Computed values

tetragonal La2Hf2O5Se2 (I4/mmm) / AM05 (remark: doubtful: it includes the strain energy of another functional's geometry) / formation energy -3.09 eV per atom
rhombohedral BePb3S2Se2 (R3m) / r²SCAN+rVV10 (remark: doubtful: it includes the strain energy of another functional's geometry) / formation energy -0.51 eV per atom
monoclinic Hf3Ni2Si3Ge (Cm) / r²SCAN-L (remark: doubtful: it includes the strain energy of another functional's geometry) / formation energy -0.65 eV per atom
orthorhombic La2PAs (Imma) / DFT (PBEsol) / formation energy -1.55 eV per atom
HgSnZn2Te4 (C2/m) / MS-PBEl (remark: doubtful: it includes the strain energy of another functional's geometry) / formation energy -0.16 eV per atom
Ga3PAs2 (C2/c) / DFT-LDA (remark: doubtful: it includes the strain energy of another functional's geometry) / formation energy -0.06 eV per atom
tetragonal TiTaGe (P4/nmm) / DFT-LDA (remark: doubtful: it includes the strain energy of another functional's geometry) / formation energy -0.48 eV per atom
monoclinic MnTiVO4 (Cm) / DFT (PBEsol) (remark: not the ground state) / formation energy -2.22 eV per atom
tetragonal Cd2Zn3Se5 (I-4m2) / DFT-LDA (remark: doubtful: it includes the strain energy of another functional's geometry) / formation energy -0.60 eV per atom
tetragonal NbSiSe (P4/nmm) / HSE06 hybrid DFT (remark: doubtful: it includes the strain energy of another functional's geometry) / formation energy -0.77 eV per atom
orthorhombic Zr2Ti4FeAs2 (Amm2) / r2SCAN meta-GGA / formation energy -0.58 eV per atom
rhombohedral Al7As3Sb4 (R3m) / HSE06 hybrid DFT (remark: doubtful: it includes the strain energy of another functional's geometry) / formation energy -0.40 eV per atom
MgZn4O5 (Immm) / MS0 (remark: doubtful: it includes the strain energy of another functional's geometry) / formation energy -1.67 eV per atom
tetragonal Sc3CoCu2 (P4/mmm) / PET-OMat-S (machine-learned potential) / formation energy -0.31 eV per atom
trigonal ZrNbI6 (P-31m) / PET-OMat-S (machine-learned potential) (remark: doubtful: it includes the strain energy of another functional's geometry) / formation energy -0.85 eV per atom
tetragonal CoPtSi (P4/nmm) / DFT (PBEsol) / formation energy -0.60 eV per atom
orthorhombic FeMnNi3 (Imm2) / r2SCAN meta-GGA (remark: doubtful: it relaxed to a cell whose proportions differ from the given one's by over 8%) / formation energy -0.13 eV per atom
orthorhombic ZrTaAu8 (Cmmm) / DFT-LDA / formation energy -0.18 eV per atom
tetragonal Ta5Au3 (P4/mmm) / DFT-LDA / formation energy -0.11 eV per atom
monoclinic Mg4CdSnS6 (P2/m) / SCAN / formation energy -1.26 eV per atom
Ga3AlN3Sb (Pm) / PET-MAD-S 1.6 (machine-learned potential) / formation energy -0.42 eV per atom
hexagonal PtAs (P63/mmc) / TM / formation energy -0.21 eV per atom
monoclinic Zr2Ta2C3 (C2/m) / r²SCAN+rVV10 / formation energy -0.90 eV per atom
hexagonal RbTiBr3 (P63/mmc) / r2SCAN meta-GGA (remark: doubtful: it includes the strain energy of another functional's geometry) / formation energy -1.71 eV per atom